First-principles data

Zr₄AsTe₅ [C2/m] / the Boltzmann equation for a metal (on r²SCAN's electron-phonon coupling, with PBEsol's spin-orbit correction) / conduction-electron mean free path at room temperature calculated with r2SCAN plus any correction for spin-orbit interaction: 2.7 nm / intrinsic (phonon-limited) resistivity ρe-ph at room temperature (r²SCAN plus SOC correction, if any): 170.86 micro-ohm cm / r2SCAN resistivity of a square wire of width 8 nm at room temperature, including any spin-orbit correction: 118.7 micro-ohm cm / r2SCAN Drude scattering time τ of electrons at room temperature, including any SOC correction: 6.2 fs / electrical resistivity anisotropy ratio (max/min): 5.53 / phonon contribution to the resistivity at room temperature along the best-conducting axis: 100.21 micro-ohm cm
HfGeS [P4/nmm] / the Boltzmann equation for a metal (on r²SCAN's electron-phonon coupling, with PBEsol's spin-orbit correction) / conduction-electron mean free path at room temperature calculated with r2SCAN plus any correction for spin-orbit interaction: 16.3 nm / intrinsic (phonon-limited) resistivity ρe-ph at room temperature (r²SCAN plus SOC correction, if any): 26.12 micro-ohm cm / r2SCAN resistivity of a square wire of width 8 nm at room temperature, including any spin-orbit correction: 60.7 micro-ohm cm / r2SCAN Drude scattering time τ of electrons at room temperature, including any SOC correction: 26.6 fs / electrical resistivity anisotropy ratio (max/min): 9.12 / phonon contribution to the resistivity at room temperature along the best-conducting axis: 18.37 micro-ohm cm
cubic BaNbO₃ / phonons alone in r²SCAN, at 300 K / conduction-electron mean free path at room temperature calculated with r2SCAN plus any correction for spin-orbit interaction: 16.0 nm / phonon-limited electrical resistivity at room temperature: 9.94 micro-ohm cm
Ti₈CN₇ [Fm3̄m] / phonons alone in r²SCAN, at 300 K / conduction-electron mean free path at room temperature calculated with r2SCAN plus any correction for spin-orbit interaction: 4.3 nm / phonon-limited electrical resistivity at room temperature: 20.89 micro-ohm cm